hydroxylated hexagonal La₂O₃(0001) (10.0 OH/nm²), reaction MoO2Cl2 → MoO2Cl* + Cl* at a full inhibitor layer of butanethiol (bound by BuSH + OH* → C4H9S* + H2O; 5.8 per nm²), less one molecule per cell,, surface cell area 1.20 nm²
functional: rev-vdW-DF2//r2SCAN+rVV10
remark: not checked against measurements; the slab has a lower form; the surface has many forms, and lower ones may exist; the top may be a constrained point on the way into the layer; the top of the way in, as none of the reaction's own was located
transition-state energy (relative to the separated reactants): -0.22 eV
shift of the transition-state energy by the inhibitor (inhibited less uninhibited surface, each at its best site): 2.44 eV

pristine Cu(111), reaction Si(NCO)4 → Si(NCO)3* + NCO* at a full inhibitor layer of aniline (bound by aniline → C6H6N* + ½ H2; 5.4 per nm²), surface cell area 1.48 nm²
functional: r2SCAN+rVV10
remark: not checked against measurements; a surface atom is drawn up, over an unknown barrier; from a constrained structure, not a true saddle; its electronic state is in doubt
transition-state energy (relative to the separated reactants): 3.04 eV
activation barrier (from the adsorbed state): 3.49 eV
shift of the transition-state energy by the inhibitor (inhibited less uninhibited surface, each at its best site): 2.76 eV

(3 OH + 1 H₂O) per 4 top Ga atoms on GaN(0001), reaction O-H* + MoO2Cl2 → O-MoOCl2(OH)*, surface cell area 1.05 nm²
functional: HSE06-D3(BJ)//r2SCAN+rVV10
remark: r2SCAN+rVV10 missed its lab check on barriers; other bonds change too; the polar slab has an unscreened field; the slab has a lower form
transition-state energy (relative to the separated reactants): -0.81 eV

amorphous HfO2 with 6.7 F per nm², reaction MoCl5 → MoCl4* + Cl* at a full inhibitor layer of butanethiol (bound by BuSH + F* → C4H9S* + HF; 4.2 per nm²), less one molecule per cell,, 1.19 nm² cell
functional: HSE06-D3(BJ)//r2SCAN+rVV10
remark: not checked against measurements; one patch of a glass that a learned potential made; the slab has a lower form
transition-state energy (relative to the separated reactants): 0.06 eV
activation barrier (from the adsorbed state): 1.27 eV
shift of the transition-state energy by the inhibitor (inhibited less uninhibited surface, each at its best site): 2.03 eV

pristine Mo(110), reaction MoCl5 → MoCl4* + Cl* at a full inhibitor layer of benzenethiol (bound by PhSH → C6H5S* + ½ H2; 2.0 per nm²), less one molecule per cell,, surface cell area 1.54 nm²
functional: r2SCAN+rVV10
remark: not checked against measurements
transition-state energy (relative to the separated reactants): -6.95 eV
activation barrier (from the adsorbed state): 0.08 eV
reaction energy (from the separated reactants to the adsorbed products): -7.10 eV

β-Si₃N₄(0001) slab with coverages of 6.0 nm⁻² for Si-H and 6.0 nm⁻² for NH, reaction Si-H* + MoCl5 → Si-MoCl4* + HCl, surface cell area 1.50 nm²
functional: optB88-vdW//r2SCAN+rVV10
remark: r2SCAN+rVV10 missed its lab check on barriers; an approximate top, which may be no true saddle
transition-state energy (relative to the separated reactants): 0.50 eV

pristine Ru(0001), reaction Hf(MeCp)2Me2 → Hf(MeCp)Me2* + MeCp* (Hf(MeCp)2Me2 = dimethylbis(methylcyclopentadienyl)hafnium) at a full inhibitor layer of butanethiol (bound by BuSH → C4H9S* + ½ H2; 5.7 per nm²), less one molecule per cell,, surface cell area 1.57 nm²
functional: r2SCAN+rVV10
remark: not checked against measurements; from a constrained structure, not a true saddle
transition-state energy (relative to the separated reactants): 4.84 eV
activation barrier (from the adsorbed state): 5.54 eV
shift of the transition-state energy by the inhibitor (inhibited less uninhibited surface, each at its best site): 7.77 eV

SiOCH, modeled as methylated amorphous SiO₂ with 2.8 Si-CH₃ and 1.4 OH per nm², reaction O-H* + CoCp(CO)2 → O-Co(CO)2* + CpH (CoCp(CO)2 = dicarbonyl(cyclopentadienyl)cobalt) at a full inhibitor layer of acetic acid (bound by AcOH + OH* → C2H3O2* + H2O; 0.7 per nm²), surface cell area 1.45 nm²
functional: r2SCAN+rVV10
remark: not checked against measurements; one patch of a glass that a learned potential made; the slab may have a lower form
transition-state energy (relative to the separated reactants): 1.88 eV
activation barrier (from the adsorbed state): 2.61 eV
shift of the transition-state energy by the inhibitor (inhibited less uninhibited surface, each at its best site): 0.76 eV
reaction energy (from the separated reactants to the adsorbed products): 1.07 eV
reaction energy (from the separated reactants to the separated products): 2.20 eV

TiN(100) (clean surface), reaction TiI4 → TiI3* + I* at a full inhibitor layer of butanethiol (bound by BuSH → C4H9S* + ½ H2; 5.6 per nm²), surface cell area 1.78 nm²
functional: optB88-vdW//r2SCAN+rVV10
remark: not checked against measurements; from a constrained structure, not a true saddle; its electronic state is in doubt; the inhibitors move aside, over an unknown barrier; the reference layer relaxed to a lower form
transition-state energy (relative to the separated reactants): 3.06 eV
activation barrier (from the adsorbed state): 3.65 eV
shift of the transition-state energy by the inhibitor (inhibited less uninhibited surface, each at its best site): 6.36 eV

clean CoSi₂(111) terminated by a Si-Co-Si trilayer, reaction Hf(NMe2)4 → Hf(NMe2)3* + NMe2* (Hf(NMe2)4 = tetrakis(dimethylamido)hafnium) at a full inhibitor layer of aniline (bound by aniline → C6H6N* + H*; 3.6 per nm²), surface cell area 1.10 nm²
functional: optB88-vdW//r2SCAN+rVV10
remark: not checked against measurements; a surface atom is drawn up, over an unknown barrier; from a constrained structure, not a true saddle
transition-state energy (relative to the separated reactants): 2.70 eV
activation barrier (from the adsorbed state): 3.70 eV
shift of the transition-state energy by the inhibitor (inhibited less uninhibited surface, each at its best site): 5.21 eV

amorphous MoO3 with 4.1 OH per nm² (a model of molybdenum's native oxide), reaction [C5H5N]* + Ru(tmm)(CO)3 → [C5H5N]Ru(tmm)(CO)2* + CO (Ru(tmm)(CO)3 = tricarbonyl(trimethylenemethane)ruthenium) at a full inhibitor layer of pyridine (bound by pyridine → C5H4N* + H*; 2.0 per nm²), 1.46 nm² cell
functional: r2SCAN+rVV10
remark: not checked against measurements; a structure isn't fully relaxed; from a constrained structure, not a true saddle; one patch of a glass that a learned potential made
transition-state energy (relative to the separated reactants): 1.51 eV
activation barrier (from the adsorbed state): 2.39 eV

pristine W(110), reaction C3H7O* + H2 → iPrOH + H* at a full inhibitor layer of isopropanol (bound by iPrOH → C3H7O* + ½ H2; 4.0 per nm²), surface cell area 1.48 nm²
functional: rev-vdW-DF2//r2SCAN+rVV10
remark: r2SCAN+rVV10 missed its lab check on layers' densities and losses; a barrierless path may exist; a higher saddle may lie on the way
transition-state energy (relative to the separated reactants): 0.40 eV
largest barrier from a minimum on the path itself: 1.63 eV

amorphous Al2O3 with 7.2 OH per nm², reaction O-H* + ZnEt2 → O-ZnEt* + C2H6 (ZnEt2 = diethylzinc) at a full inhibitor layer of aniline (bound by aniline + OH* → C6H6N* + H2O; 4.5 per nm²), less one molecule per cell,, 1.11 nm² cell
functional: optB88-vdW//r2SCAN+rVV10
remark: not checked against measurements; one patch of a glass that a learned potential made; the slab has a lower form
transition-state energy (relative to the separated reactants): 0.28 eV
shift of the transition-state energy by the inhibitor (inhibited less uninhibited surface, each at its best site): 0.91 eV
reaction energy (from the separated reactants to the adsorbed products): -1.36 eV
reaction energy (from the separated reactants to the separated products): -1.52 eV

Cu₂O(100) model of the Cu native oxide, with 5.6 bridging OH sites per nm², reaction O-H* + HfCl4 → O-HfCl3* + HCl at a full inhibitor layer of acetylacetone (enol) (bound by Hacac + OH* → C5H7O2* + H2O; 2.8 per nm²), less one molecule per cell,, surface cell area 1.43 nm²
functional: HSE06-D3(BJ)//r2SCAN+rVV10
remark: not checked against measurements; the inhibitors move aside, over an unknown barrier
transition-state energy (relative to the separated reactants): -0.89 eV
activation barrier (from the adsorbed state): 1.28 eV
shift of the transition-state energy by the inhibitor (inhibited less uninhibited surface, each at its best site): 0.04 eV
reaction energy (from the separated reactants to the adsorbed products): -1.16 eV
reaction energy (from the separated reactants to the separated products): -1.05 eV

(2×1)-reconstructed Si(100) with each dimer capped by one NH₂ and one H (NH₂ groups all on the same side of the row), reaction MoOCl4 → MoCl4* + O*, surface cell area 1.18 nm²
functional: rev-vdW-DF2//r2SCAN+rVV10
remark: r2SCAN+rVV10 missed its lab check on barriers
transition-state energy (relative to the separated reactants): -0.36 eV

wz-CoO(0001) with 5.7 bridging OH nm⁻², as a model of the native oxide on cobalt, reaction O-[C3H9Si]* + HfCl4 → O-HfCl3* + [C3H9Si]Cl at a full inhibitor layer of (dimethylamino)trimethylsilane (bound by SiMe3(NMe2) + H* → SiC3H9* + C2H7N; 2.8 per nm²), less one molecule per cell,, surface cell area 1.40 nm²
functional: rev-vdW-DF2//r2SCAN+rVV10
remark: not checked against measurements; a higher saddle may lie on the way; from a constrained structure, not a true saddle; this method nearly closes the oxide's gap
transition-state energy (relative to the separated reactants): -0.85 eV
activation barrier (from the adsorbed state): 2.12 eV